First-principles data

1. BaLaCuS₂Se (Cmcm, orthorhombic), Se_{S} (q = 0), 36-atom supercell, elemental reference states: DFT (LDA) (remark: doubtful: it includes the strain energy of another functional's geometry) energy of formation 0.35 eV
2. Sc₅Co₂Te (Fmmm, orthorhombic), Te_{Co} (q = 0), 32-atom supercell, elemental reference states: SCAN (remark: doubtful: it includes the strain energy of another functional's geometry) energy of formation -1.19 eV
3. Ba₂ScP₂ (C2/c, monoclinic), Va_{Ba} (q = 0), 30-atom supercell, elemental reference states: BLYP (remark: doubtful: it includes the strain energy of another functional's geometry) energy of formation 0.70 eV
4. Zr₄NbCN₄ (Cm, monoclinic), Va_{Zr} (q = 0) (site 1 of 4), 30-atom supercell, elemental reference states: DFT-HSE06 (remark: doubtful: it includes the strain energy of another functional's geometry) energy of formation 3.19 eV
5. Cd₄HgS₂Se₃ (P1, triclinic), Hgᵢ (q = 0), 30-atom supercell, elemental reference states: PET-OMat-S (machine-learned potential) energy of formation 1.90 eV
6. Ga₄N₂AsSb (P4̄m2, tetragonal), Ga_{Sb} (q = 0), 32-atom supercell, elemental reference states: MACE-MPA-0 (machine-learned potential) (remark: doubtful: it relaxed to a cell whose proportions differ from the given one's by over 8%) energy of formation -0.13 eV
7. MgZn₃S₃Te (Pm, monoclinic), Va_{Zn} (q = 0) (site 2 of 3), 32-atom supercell, elemental reference states: TM (remark: doubtful: it includes the strain energy of another functional's geometry) energy of formation 2.84 eV
8. Ba₂Ag₂Se₃ (P1̄, triclinic), Ag_{Se} (q = 0) (4-fold site), 28-atom supercell, elemental reference states: DFT-r2SCAN energy of formation 3.58 eV
9. BaB₆ (Pm3̄m, cubic), Bᵢ (q = 0), B-rich limit, 28-atom supercell: optB88-vdW (remark: doubtful: it includes the strain energy of another functional's geometry) energy of formation 4.08 eV
10. YGa₆Al (P4/mmm, tetragonal), Va_{Al} (q = 0), 64-atom supercell, elemental reference states: DFT-r2SCAN energy of formation -0.02 eV
11. ordered CdSe₀.₅Te₀.₅ (P3m1, trigonal), Hᵢ (q = 0), 36-atom supercell, elemental reference states: MACE-MPA-0+D3(BJ) (machine-learned potential) energy of formation 1.07 eV
12. Ge3Si7C2 (P3m1), neutral C interstitial, 36-atom cell, from the pure elements: DFT-HSE06 (remark: doubtful: it includes the strain energy of another functional's geometry) energy of formation 1.40 eV